First-principles data

We ran r2SCAN+rVV10 on Br2 Cl1 La1 in P21/m and found that its barycentre of the filled part of the Cl 3p band referenced to the valence band edge E_v is -2.22 eV. When Sr2Ni5Cu5 in Pmmm is calculated with r²SCAN, the mean atoms-in-molecules (AIM) charge on Sr is 1.31 e, the mean atoms-in-molecules (AIM) charge on Ni is -0.29 e and the mean atoms-in-molecules (AIM) charge on Cu is -0.23 e. When K1 O2 Y1 in R-3m is calculated with r²SCAN, the pressure coefficient of the band gap dE_g/dP is 2.4 meV/GPa, the calculated slope of E_g versus the natural logarithm of volume is -0.21 eV and the inverse volume compressibility is 87.2 GPa. When Ru1 Sb2 U1 in P4/nmm is calculated with r²SCAN, the ω_p is 2.86 eV, the square root of the mean-square Fermi velocity is 3.25 ×10⁵ m/s, the ρ_0 × λ is 24.3 ×10⁻¹⁶ Ω m², the ω_p,min is 1.62 eV, the maximum plasma energy ħω_p is 3.31 eV and the product of resistivity and electron mean free path along the most favourable axis is 19.2 ×10⁻¹⁶ Ω m². We ran r²SCAN on Mg1 Pd6 V1 in P4/mmm and found that its total magnetic moment per atom is 0.00 μB/atom. When Pa1 Pb2 S6 Sc1 in R3 is calculated with r2SCAN+rVV10, the average volume per atom is 25.3 Å^3/atom. When Ag1 Ca2 Si3 in Fmmm is calculated with r²SCAN, the shear modulus is 49.1 GPa, the Young's modulus of elasticity is 119 GPa, the Poisson's ratio is 0.21, the crystallographic density D_x is 3.51 g/cm³, the inverse volume compressibility is 62.8 GPa and the elastic anisotropy index Aᵁ is 0.88. We ran r2SCAN shifted to the HSE06 gap on Ba3 Na1 O6 Ru1 in R-3c and found that its real part of the refractive index at 589 nm with the electric field perpendicular to c is 2.23 and its refractive index for 589 nm light polarised parallel to the c-axis is 2.24. We ran r²SCAN on Ag2 Mg1 Y3 in P4/mmm (remark: metallic, and in good metals electrons carry most of the heat) and found that its bulk modulus divided by modulus of rigidity is 2.26, its longitudinal sound velocity is 4.02 km s⁻¹, its transverse speed of sound is 2.12 km s⁻¹, its v_m is 2.37 km s⁻¹, its θ_D is 241 K and its κ_L,min is 0.54 W/(m K). When thorium hexaboride in Pm-3m is calculated with r²SCAN, the elastic stiffness C11 is 534 GPa, the elastic stiffness C12 is 38.4 GPa and the elastic stiffness C44 is 78.2 GPa. We ran r²SCAN on Sc3Rh in Immm and found that its interband contribution to ε_2 at 0.5 eV is 43, its interband contribution to ε_2 at 0.75 eV is 34, its interband contribution to ε_2 at 1 eV is 25, its interband contribution to ε_2 at 1.25 eV is 23, its interband contribution to ε_2 at 1.5 eV is 19 and its interband contribution to ε_2 at 2 eV is 16. We ran r²SCAN on Ca1 Cu2 Sn1 in P63/mmc and found that its interband contribution to ε_2 at 3 eV is 9.3 and its interband contribution to ε_2 at 5 eV is 6.1.